DFT results

When Al2In2GaN5 [R-3m] is calculated with MACE-MPA-0 (machine-learned potential), the Voigt–Reuss–Hill shear modulus is 107.6 GPa, the isotropic Young's modulus in the Voigt–Reuss–Hill (VRH) scheme is 275.1 GPa, the C11 is 376.1 GPa, the C12 is 154.8 GPa, the C13 is 96.48 GPa and the C33 is 415.5 GPa.